Calculated properties

We ran DFT-HSE06 on Cu6Mg3As4S12 (R3) and found that its net magnetization is 0.0 Bohr magnetons per atom.
We ran DFT-r2SCAN on HgZn$_3$Ga$_2$Al$_2$As$_4$S$_4$ (P1) and found that its net magnetization is 0.0 Bohr magnetons per atom.